At the CCSD(T) with measured sublimation enthalpies level, MoO<sub>2</sub>Cl<sub>2</sub> (g) + 3 HCOOH (g) = Mo (s) + 3 CO<sub>2</sub> (g) + 2 HCl (g) + 2 H<sub>2</sub>O (g) shows a ΔH_298K for the reaction of -1.09 eV. At the CCSD(T) with measured sublimation enthalpies level, Ru(PF<sub>3</sub>)<sub>5</sub> (g) + 10 NH<sub>3</sub> (g) = Ru (s) + 5 N<sub>2</sub> (g) + 5 PH<sub>3</sub> (g) + 15 HF (g) shows a ΔH_298K for the reaction of 13.98 eV.